Simulation summary

| Formula | System | Functional | Remark | Result |
|---|---|---|---|---|
| β-Si3N4 (0001) with surface densities of 6.0 nm⁻² for OH and 6.0 nm⁻² for NH | B atom (bonded to 3 F, and to O of the surface) of intact adsorbed BF3, adsorbate coverage of 0.67 per nm² | PBEsol ΔSCF on r²SCAN+rVV10 geometries | its lab check passed, but had no case like this; the surface is metastable, as it has a lower form; a bond of the surface opens | B 1s BE (vs. E_vac of the adsorbate-free surface, one-point calibration to experiment) 198.94 eV |
| clean Co(0001) surface | B atom (bonded to 3 Cl, and to 3 Co of the surface) of intact adsorbed BCl3, adsorbate coverage of 1.19 per nm² | PBEsol ΔSCF on r²SCAN+rVV10 geometries | its lab check passed, but had no case like this; at best metastable, as a reacted form is lower | B 1s binding energy (referenced to the Fermi level, calibrated to one measured line) 191.76 eV |
| clean Al(111) surface | B atom (in BCl2; bonded to 2 Cl, and to 2 Al of the surface) of the adsorbed product of the step BCl3 → BCl2* + Cl*, adsorbate coverage of 0.91 per nm² | RPBE ΔSCF on r²SCAN+rVV10 geometries | its lab check passed, but had no case like this; the product may have lower forms | B 1s binding energy (referenced to the Fermi level, calibrated to one measured line) 189.89 eV |